Q: What does rev-vdW-DF2 give for B1 N1 [P$\bar{6}$m2]?
A: The relative energy of a competing Fmm2 phase (this structure = 0) is 0.002 eV atom⁻¹ and the relative energy of a competing P63/mmc phase (this structure = 0) is 0.002 eV atom⁻¹.